Simulation summary

We ran MACE-MPA-0 (machine-learned potential) on Sc2Se (#186) (remark: without LO-TO splitting) and found that its highest-frequency Γ mode without LO–TO splitting is 221 cm⁻¹.

We ran PBEsol on Sr2PdH4 (I4/mmm) and found that its m_e* is 0.42 m₀.

When YSF (yttrium fluorosulfide) (#187) is calculated with r2SCAN, the ΔE_f is -3.32 eV/atom.

When KRb3Sr4Bi4 (I4mm) (+1.2% biaxial strain in the (001) plane) is calculated with HSE06, the unit-cell edge length a is 8.201 angstrom, the lattice parameter c is 17.27 angstrom, the mass density is 4.238 g/cm^3, the average nearest-neighbor distance is 3.479 angstrom, the shortest Sr–neighbor distance in the first coordination shell is 3.381 angstrom and the d_max from Sr to its first coordination shell is 3.403 angstrom.

When PbBa3SbSe2Br (#71) is calculated with PBEsol, the density of states N(E) averaged over approximately E_F ± 0.4 eV is 0.153 states/eV per atom, the G_Hill is 17.15 GPa, the E_VRH is 44.37 GPa, the maximum zone-centre vibrational frequency of the computational cell is 134.3 cm⁻¹, the Poisson's ratio (Voigt–Reuss–Hill average) is 0.294 and the longitudinal acoustic velocity (polycrystalline average) is 3.215 km s⁻¹.

When ZrPt4Sn (F-43m) is calculated with BEEF-vdW, the compression modulus is 170 GPa.

We ran MN15-L on 1T-vanadium diselenide and found that its density of states N(E) averaged over approximately E_F ± 0.2 eV is 0.462 states/eV per atom, its Fermi velocity averaged over the Fermi surface is 1.835 10⁵ m/s, its near-E_F spin polarization is 82.09 % and its maximum site-projected spin moment is 1.608 μB.

We ran MACE-MPA-0+D3(BJ) (machine-learned potential) on BiLaO2Te (#107) and found that its cell volume per atom is 20.9 Å³ per atom.

We ran PBEsol on BaMgZrSe4 (P4/nbm) and found that its m_e* is 0.84 m₀.

We ran r2SCAN+rVV10+SOC on AlGa2BP4 (#156) and found that its calculated smallest direct gap is 0.917 eV.

When Y2La2O4TeSe (#38) (+2% biaxial strain parallel to (001), zero out-of-plane strain) is calculated with optB88-vdW, the calculated smallest direct gap is 2.124 eV.

We ran HSE06 on ordered Ta4Al0.5Ga0.5Ge (#89) (-1.2% equibiaxial strain in (001)) and found that its calculated energy band gap is 0.00 eV.

When Ag3Cu (I4/mmm) is calculated with PET-OMat-S (machine-learned potential), the lowest ω_opt(Γ) (< 0 if imaginary) is 97.21 cm⁻¹.

When RuB (Immm) is calculated with r2SCAN+rVV10 (remark: doubtful: it includes the strain energy of another functional's geometry), the relative energy E_rel (reference: P-6m2 structure) is 6.59 meV atom⁻¹.

When YSbV2O8 (P2) is calculated with r2SCAN, the cell volume per atom is 14.7 Å³ per atom.

When AlRbPH (#186) (-3% equibiaxial strain in (0001)) is calculated with B3LYP+SOC, the cell volume per atom is 21.5 Å³ per atom.

When SnRuMg (#47) is calculated with WC, the calculated energy band gap is 0.00 eV.

We ran r2SCAN0 on MgBa2S2BrCl (#107) and found that its excess enthalpy over a mechanical mixture of I4/mmm Ba2MgS2Br2 and I4/mmm Ba2MgS2Cl2 is 1.497 meV atom⁻¹.

When pyrophyllite dehydroxylate (Al2Si4O11) (+1.5% equibiaxial strain in (001)) is calculated with HSE06+D3(BJ) (remark: without LO-TO splitting), the highest-frequency Γ mode without LO–TO splitting is 1128 cm⁻¹.

We ran r2SCAN on Hf2N2S (#71) ([010] axis strained uniaxially by -2.4%) and found that its elastic strain energy is 7.570 meV atom⁻¹ and its axial stress under uniaxial loading (tensile positive) is -6.002 GPa.

We ran HSE06 on Ge3Sn2C3 (Fmm2) and found that its lowest ω_opt(Γ) (< 0 if imaginary) is 115.6 cm⁻¹.

We ran PBEsol on BaIn2TeSe3 (C2) (-1% biaxial strain in the (100) plane) and found that its lowest ω_opt(Γ) (< 0 if imaginary) is 28.96 cm⁻¹, its average high-frequency dielectric constant is 7.600 and its orientationally averaged refractive index in the long-wavelength limit is 2.757.

We ran OFR2 on trigonal barium disilicide ([0001] axis strained uniaxially by +2.4%) and found that its density of states N(E) averaged over approximately E_F ± 0.2 eV is 0.271 states/eV per atom, its Fermi velocity averaged over the Fermi surface is 5.353 10⁵ m/s, its elastic strain energy is 2.363 meV atom⁻¹ and its axial stress under uniaxial loading (tensile positive) is 1.630 GPa.

We ran MACE-MPA-0 (machine-learned potential) on BaMgCu2 (R-3m) and found that its cell volume per atom is 25.4 Å³ per atom.

When Cu2BaSi2N (#69) is calculated with r2SCAN, the unit-cell edge length a is 5.797 angstrom, the unit-cell edge length b is 5.793 angstrom, the lattice parameter c is 11.83 angstrom, the mass density is 5.593 g/cm^3, the average nearest-neighbor distance is 2.142 angstrom and the mean bond length at the Ba site for 4-fold coordination is 2.897 angstrom.

When ordered Ge0.75Si0.25 (#160) is calculated with LDA, the cell volume per atom is 21.9 Å³ per atom.

When RbYIn2F6 (R3) (at 6 GPa) is calculated with DD-RSH-CAM, the calculated smallest direct gap is 5.032 eV.

When TiNi (#11) ([100] axis strained uniaxially by -1%) is calculated with HSE06, the density of states N(E) averaged over approximately E_F ± 0.2 eV is 0.245 states/eV per atom, the Fermi velocity averaged over the Fermi surface is 4.116 10⁵ m/s, the elastic strain energy is 0.645 meV atom⁻¹ and the axial stress under uniaxial loading (tensile positive) is -1.893 GPa.

When BiZn3Ca3Sb2H3 (#146) is calculated with DD-RSH-CAM, the calculated smallest direct gap is 2.092 eV.

When CuNiSn4 (R-3m) is calculated with AM05, the ΔE_f is -0.12 eV/atom.

We ran PET-OMat-S (machine-learned potential) on Ni2CdCa2 (#71) and found that its ΔE_f is -0.21 eV/atom.

When Cd3PbSe3Te (#25) (+3% equibiaxial strain in (010)) is calculated with r2SCAN+rVV10, the calculated smallest direct gap is 1.897 eV.